Crystal	Space group	System	Theory	Remark	Log10 of the solubility in S atoms per host atom (100 °C)	Log10 of the solubility in S atoms per host atom (400 °C)
Ta	Im-3m	interstitial S, under 1 bar of S2, if no compound forms	RPBE on rescaled r2SCAN geometries	not checked against measurements; beyond the dilute limit, so only a formal value	1.3	-1.4